First-principles data

- bare Co(0001) versus methylated amorphous SiO2 (a model of SiOCH), with 2.8 Si-CH3 and 1.4 OH per nm², initial uptake of bis(ethylcyclopentadienyl)ruthenium after the inhibitor 3-hexyne (100 Pa; a layer with a one-molecule gap in each cell wherever it stays), precursor at 10 Pa: transition-state theory on optB88-vdW//r²SCAN+rVV10 (no better than guessing on published processes) (remark: r2SCAN+rVV10 missed its lab check on sticking probabilities; first steps on ideal surfaces, not a film's selectivity; one patch of a glass that a learned potential made; the limits are for a further step that takes 1 s or no time; the slab may have a lower form; this approach missed its lab check on selectivity; uptake on Co(0001) is rough; uptake on SiOCH may be too high) lower estimate of log10 of the relative uptake rate, Co(0001) vs. SiOCH, at T = 150 °C 9.3, upper bound on log10 of the uptake-rate ratio, Co(0001) to SiOCH, at 150 °C 13.0